Simulation summary

With a mean-field microkinetic model on r2SCAN+rVV10//rev-vdW-DF2 (worse than guessing on published processes), we obtain for thermal ALD of TiSi2 on Si-terminated C54-TiSi2(111) from Ti(CH3)2Cp2, then Si3H8 (doses: 10 Pa for 2 s then 100 Pa for 10 s, with 5 s purges) (remark: this model missed its lab check; the model has no sink for the precursor's carbon, so any that stays limits growth; saturation is unsure, as dense layers rebuild the surface; no growth of TiSi2, with solid SiC favoured; that may be false, as this functional puts deposition too far uphill) a net Si GPC at 100 °C of 0.00 atoms/nm², a net Ti GPC at 100 °C of 0.00 atoms/nm², a net Si GPC at 200 °C of 0.00 atoms/nm², a net Ti GPC at 200 °C of 0.00 atoms/nm², a net Si GPC at 300 °C of 0.00 atoms/nm² and a net Ti GPC at 300 °C of 0.00 atoms/nm².